Calculated properties

compound & space group & case & method & theoretical VBM–CBM gap [eV] & experiment \\
\hline
Mo$_4$HfSiN$_2$ & P$\bar{6}$m2 & - & HSE06 & 0.0 & - \\
LuGa$_2$ & P6/mmm & - & HSE06 & 0.0 & - \\
Zr$_5$S$_4$ & I4/m & ε$_{biax}$ = +1.5% in the (001) plane, all other strains zero & r2SCAN & 0.0 & - \\
InSe (indium(II) selenide) & - & nanosheet, uniaxially strained by -0.8% along a shortest lattice vector & PBE0@PBE & 2.9 & - \\
Rb$_2$NbBr$_2$I$_4$ & C2/m & +1.5% strain along [100], no Poisson relaxation & PBEsol+DMFT & 0.0 & - \\
Pb$_4$GeS$_2$Se$_3$ & R$\bar{3}$m & - & HSE06 & 0.7 & - \\
K$_2$LiScBr$_6$ & I4/m & - & M06 & 5.1 & - \\
SrWO$_4$ (strontium tungsten oxide) & I4$_1$/amd & - & evGW0@PBEsol & 7.4 & - \\
PuTl3 & Pm-3m & +3% biaxial strain in the (111) plane & HSE06 & 0.0 & - \\
HfTi$_2$PdNi$_3$P$_4$ & Pm & under 4 GPa pressure & MS-B86bl & 0.0 & - \\
rhombohedral Sb2Te3 & R-3m & +2.4% shear strain between [11-20] and [1-100] & HSE06+D3 & 0.3 & unstrained Sb2Te3 (rhombohedral, R-3m): band gap 0.3 eV \\
LaSn$_2$TaO$_6$ & Fm$\bar{3}$m & - & SCAN & 1.5 & - \\